Simulation summary

ordered Cu2ZrSe1.5S1.5 (Cm, no. 8) was studied in PET-OMat-S+D3(BJ) (machine-learned potential) (remark: without LO-TO splitting), where its highest phonon wavenumber at q = 0 (without LO–TO splitting) equals 358 cm^-1. HfRuRhGa (F-43m, no. 216) (+4.5% biaxial strain in the (001) plane, other dimensions held) was studied in hybrid DFT (HSE06), where its lowest optical phonon frequency at Γ (imaginary shown as negative) equals 138.8 cm^-1. Bi2SSeTe (P21/m, no. 11) was studied in HSE06+D3(BJ), where its computed lowest direct bandgap equals 1.039 eV and its hole effective mass (harmonic mean over directions) equals 0.218 m₀. Within PBE0, rock-salt CaTe (Fm-3m) (+1.5% biaxial strain in the (110) plane) is found to have a computed lowest direct bandgap of 4.172 eV. Zr3Te2Se (R32, no. 155) was studied in rMS-RPBEl, where its E_form equals -1.06 eV per atom. Within vdW-DF3-opt2, BaSc2Mg (Fm-3m, no. 225) is found to have an E_form of 0.33 eV per atom. Cs2Na2SIBr (I4mm, no. 107) was studied in PBEsol0, where its computed lowest direct bandgap equals 3.816 eV. Within MACE-MPA-0 (machine-learned potential), Zr5Hg (P4/mmm) is found to have a lowest optical phonon frequency at Γ (imaginary shown as negative) of 53.00 cm^-1. Ni2CuAl3 (Cmmm, no. 65) (at 5 GPa) was studied in DFT (r2SCAN), where its electronic density of states near the Fermi level (within about 0.2 eV) equals 0.251 states/eV per atom. Within DFT (LDA), Al5C3N (P63mc) (-2% biaxial strain in the (0001) plane) is found to have an elastic strain energy of 13.71 meV atom⁻¹ and a half-trace of the in-plane stress tensor (compression negative) of -9.995 GPa. Within DFT (r2SCAN), ordered Hg0.75Cd0.25Se0.5Te0.5 (Pmm2, no. 25) (remark: without LO-TO splitting) is found to have a highest phonon wavenumber at q = 0 (without LO–TO splitting) of 168 cm^-1. Y2In2Se (R-3m, no. 166) was studied in TM, where its E_form equals -0.95 eV per atom.